Computed values

Task: estimate the r2SCAN+rVV10 result for Y15Bi4Mg5AsSe15 (P4/mmm) (wavelength: 555, thickness: 200).
Answer: least plasma energy over polarisations 3.25 eV, ratio of the second-greatest to the greatest of the three principal plasma energies 1, reflectance at 555 nm 10 %, plasmonic quality −ε1/ε2 at 555 nm 0.00, lightness L* 41 and redness a* 10